Simulation summary

Cs2(SH)I in P21/m / r2SCAN+rVV10 / E(VB) − E(VB−1): 0.00 eV
VOI2Br in C2/m / r2SCAN+rVV10 / V-projected spin moment magnitude from a calculation with spin-orbit coupling: 0.56 μ_B / total spin magnetic moment with spin-orbit coupling: 0.33 μB per formula unit
Mg4PtSi2 in R-3m / r2SCAN meta-GGA / volume: 20.1 Å3/atom
Ti2Co3Ga in P-3m1 / r2SCAN meta-GGA / modulus of rigidity (G): 101 GPa / elastic modulus: 256 GPa / Poisson's ratio: 0.26 / mass density: 7.53 g/cc / incompressibility K: 178 GPa / universal anisotropic index: 0.16
NiRhPd4 in C2/m / r2SCAN meta-GGA / elastic tensor component C11: 304 GPa / elastic tensor component C12: 104 GPa / elastic tensor component C13: 153 GPa / elastic tensor component C22: 301 GPa / elastic tensor component C23: 161 GPa / elastic tensor component C33: 254 GPa
Ru5Al4Sn in P4/mmm / r2SCAN meta-GGA / Bader partial charge averaged over Ru sites: -1.77 e / Bader partial charge averaged over Al sites: 2.03 e / Bader partial charge averaged over Sn sites: 0.70 e
Na3Tl3CoF8 in R-3m / r2SCAN+U shifted to the HSE06 gap / ordinary refractive index at 589 nm: 1.95 / real part of the refractive index for E ∥ c at 589 nm: 1.75
Ag6RhF8 in R-3m / r2SCAN meta-GGA / density of states at the Fermi level: 0.20 per eV per atom
C15H14F2N2O in P21212 / r2SCAN+rVV10 / NN H–N separation: 1.02 Å / NN C–H separation: 1.08 Å / NN C–O separation: 1.25 Å / NN C–F separation: 1.35 Å / first-neighbor distance r(C–C): 1.38 Å
tantalum monohydride in Cccm / r2SCAN meta-GGA / plasma energy: 5.80 eV / √⟨v_F²⟩: 7.91 ×10⁵ m/s / ρ·λ: 12.4 ×10⁻¹⁶ Ω m² / smallest principal plasma frequency: 5.27 eV / maximum Drude plasma frequency: 6.14 eV / ρ × λ (best axis): 11.3 ×10⁻¹⁶ Ω m²
Cs3MoS3 in C2/m / r2SCAN+rVV10 / 5p orbital population per Cs atom (occupied states): 6.0 / DOS-weighted average of E − E_VBM over occupied Cs 5p states: -9.11 eV / 4d orbital population per Mo atom (occupied states): 5.0 / DOS-weighted average of E − E_VBM over occupied Mo 4d states: -2.60 eV / 3p orbital population per S atom (occupied states): 5.0 / DOS-weighted average of E − E_VBM over occupied S 3p states: -2.58 eV
SrZnAl3 in I4mm / r2SCAN meta-GGA / Sr 4d contribution to N(EF) in states per eV per Sr atom: 0.32 / Zn 3d contribution to N(EF) in states per eV per Zn atom: 0.008 / Al 3p contribution to N(EF) in states per eV per Al atom: 0.22
PtCd4 in Im-3m / r2SCAN meta-GGA / real permittivity ε′ at 633 nm: -18 / imaginary permittivity ε″ at 633 nm: 29
Sr8Ga3N8 in C2/m / r2SCAN meta-GGA / density of states at the Fermi level: 0.080 per eV per atom
LaPd2Si in Cmcm / r2SCAN meta-GGA / ε2 at 3 eV excluding the intraband (Drude) term: 12 / ε2 at 5 eV excluding the intraband (Drude) term: 7.5
Sr2PtScO6 in Fm-3m / r2SCAN meta-GGA / ε2 at 0.5 eV excluding the intraband (Drude) term: 1.5 / ε2 at 0.75 eV excluding the intraband (Drude) term: 0.33 / ε2 at 1 eV excluding the intraband (Drude) term: 0.14 / ε2 at 1.25 eV excluding the intraband (Drude) term: 0.09 / ε2 at 1.5 eV excluding the intraband (Drude) term: 0.23 / ε2 at 2 eV excluding the intraband (Drude) term: 0.95
rubidium permanganate in Pnma / r2SCAN shifted to the HSE06 gap / refractive index for 589 nm light polarised parallel to the a-axis: 2.14 / b-axis refractive index at 589 nm: 2.14 / real part of the refractive index for E ∥ c at 589 nm: 2.15
CaSc2Se4 in P2/m / r2SCAN meta-GGA / r²SCAN energy gap without spin-orbit interaction: 1.03 eV
Ba2SiS4 in Ama2 / r2SCAN+rVV10 / volume: 28.0 Å3/atom
cesium fluoborate in Pnma / r2SCAN meta-GGA / 5p orbital population per Cs atom (occupied states): 6.0 / DOS-weighted average of E − E_VBM over occupied Cs 5p states: -3.41 eV / 2p orbital population per B atom (occupied states): 0.8 / DOS-weighted average of E − E_VBM over occupied B 2p states: -3.91 eV / 2p orbital population per F atom (occupied states): 5.6 / DOS-weighted average of E − E_VBM over occupied F 2p states: -1.68 eV
Ba3AuO in C2/m / r2SCAN+rVV10 / O-site Vzz: 2.68 ×10²¹ V/m² / electric field gradient asymmetry η at the oxygen nucleus: 0.19 / O quadrupolar coupling magnitude: 1.66 MHz / frequency of the uppermost O NQR line: 0.493 MHz
Zr2Pd2Ga3 in C2/m / r2SCAN meta-GGA / Pd quadrupolar coupling magnitude: 76.5 MHz / frequency of the uppermost Pd NQR line: 22.8 MHz
HoIrGe in Pnma, 193Ir Mössbauer resonance / r2SCAN meta-GGA / Ir isomer shift relative to Ir metal: 0.01 mm/s
CsKThF6 in P-31c / r2SCAN meta-GGA / K quadrupolar coupling magnitude: 2.19 MHz / frequency of the uppermost K NQR line: 1.10 MHz / Th-site Vzz: 29.1 ×10²¹ V/m² / electric field gradient asymmetry η at the thorium nucleus: 0.00 / Th quadrupolar coupling magnitude: 2190 MHz / frequency of the uppermost Th NQR line: 657 MHz